We ran HSE06 on substitutional Ca on the Al site complexed with substitutional La on the Al site (Ca_Al–La_Al) in corundum (Al2O3) (charge 0, spin 1/2, about C1 symmetry, nucleus: Al with 6 O at 1.86 to 1.99 Å, 1.86 Å from the atom with the most spin) (remark: the isotropic part lacks core polarization) and found that its isotropic hyperfine parameter a for ²⁷Al is -11.7 MHz and its ²⁷Al dipolar hyperfine coupling b (A_∥ = a_iso + 2b) is 0.71 MHz.
We ran PBEsol on HSE06 geometries on S on N's site next to Ti on Al's site in wurtzite AlN (space group P63mc) (charge +1, spin 1/2, about Cs symmetry, nucleus: Al with 3 N at 1.85 to 1.86 Å and 1 S at 2.21 Å, 3.79 Å from the atom with the most spin, mean of 2 alike) (remark: the isotropic part lacks core polarization) and found that its isotropic hyperfine parameter a for ²⁷Al is 14.8 MHz and its ²⁷Al dipolar hyperfine coupling b (A_∥ = a_iso + 2b) is 1.63 MHz.